Calculations on Sr₂PdZn₄Ge₃ (No. 115) with r2SCAN yield a mean Bader effective charge Q_B of Sr of 1.39 e, a mean Bader effective charge Q_B of Pd of -0.70 e, a mean Bader effective charge Q_B of Zn of 0.10 e and a mean Bader effective charge Q_B of Ge of -0.83 e.

With r²SCAN+U, we obtain for AgCuZnF₆ (No. 15) a mean Bader effective charge Q_B of Ag of 1.29 e, a mean Bader effective charge Q_B of Cu of 1.45 e, a mean Bader effective charge Q_B of Zn of 1.53 e and a mean Bader effective charge Q_B of F of -0.71 e.

With r2SCAN, we obtain for Zn4GaAl (F-43m) a mean Bader effective charge Q_B of Zn of -0.11 e, a mean Bader effective charge Q_B of Ga of -0.06 e and a mean Bader effective charge Q_B of Al of 0.49 e.

With r2SCAN, we obtain for Ba₂ZnB₂S₆ (No. 12) a mean Bader effective charge Q_B of Ba of 1.53 e, a mean Bader effective charge Q_B of Zn of 1.03 e, a mean Bader effective charge Q_B of B of 1.76 e and a mean Bader effective charge Q_B of S of -1.27 e.

With r2SCAN, we obtain for NaBiPd₂F₈ (No. 97) a mean Bader effective charge Q_B of Na of 0.92 e, a mean Bader effective charge Q_B of Bi of 2.30 e, a mean Bader effective charge Q_B of Pd of 1.17 e and a mean Bader effective charge Q_B of F of -0.70 e.

Calculations on C₁₁H₁₆BrN (No. 4) with r²SCAN+rVV10 yield a mean Bader effective charge Q_B of C of 0.04 e, a mean Bader effective charge Q_B of H of 0.09 e, a mean Bader effective charge Q_B of N of -1.04 e and a mean Bader effective charge Q_B of Br of -0.75 e.

With r2SCAN, we obtain for SrMgZn (P4/nmm) a mean Bader effective charge Q_B of Sr of 1.25 e, a mean Bader effective charge Q_B of Mg of 1.10 e and a mean Bader effective charge Q_B of Zn of -2.35 e.

Calculations on SrMnF₆ (No. 148) with r²SCAN+U yield a mean Bader effective charge Q_B of Sr of 1.78 e, a mean Bader effective charge Q_B of Mn of 2.29 e and a mean Bader effective charge Q_B of F of -0.68 e.

With r²SCAN+rVV10, we obtain for C₁₈H₂₀N₄NiO₆ (No. 2) a mean Bader effective charge Q_B of N of -1.33 e, a mean Bader effective charge Q_B of H of 0.23 e, a mean Bader effective charge Q_B of Ni of 1.33 e, a mean Bader effective charge Q_B of C of 0.39 e and a mean Bader effective charge Q_B of O of -1.26 e.

With r2SCAN, we obtain for Ca2Pt3Si5 (Ibam) a mean Bader effective charge Q_B of Ca of 1.41 e, a mean Bader effective charge Q_B of Pt of -1.78 e and a mean Bader effective charge Q_B of Si of 0.50 e.

Calculations on Ag3CuRh2O6 (C2/m) with r²SCAN+U yield a mean Bader effective charge Q_B of Ag of 0.52 e, a mean Bader effective charge Q_B of Cu of 1.31 e, a mean Bader effective charge Q_B of Rh of 1.45 e and a mean Bader effective charge Q_B of O of -0.96 e.

Calculations on Zr₆RuPt (No. 139) with r2SCAN yield a mean Bader effective charge Q_B of Zr of 0.60 e, a mean Bader effective charge Q_B of Ru of -1.62 e and a mean Bader effective charge Q_B of Pt of -1.99 e.

Calculations on Cu₂FeF₆ (No. 14) with r²SCAN+U yield a mean Bader effective charge Q_B of Cu of 1.42 e, a mean Bader effective charge Q_B of Fe of 1.65 e and a mean Bader effective charge Q_B of F of -0.75 e.

With r2SCAN, we obtain for WNiPt3 (C2/c) a mean Bader effective charge Q_B of W of 1.32 e, a mean Bader effective charge Q_B of Ni of 0.20 e and a mean Bader effective charge Q_B of Pt of -0.50 e.

With r2SCAN, we obtain for Mg₂NiAl₃ (No. 194) a mean Bader effective charge Q_B of Mg of 1.58 e, a mean Bader effective charge Q_B of Ni of -3.01 e and a mean Bader effective charge Q_B of Al of -0.05 e.

Calculations on ScOsGe (No. 189) with r2SCAN yield a mean Bader effective charge Q_B of Sc of 1.59 e, a mean Bader effective charge Q_B of Os of -1.03 e and a mean Bader effective charge Q_B of Ge of -0.57 e.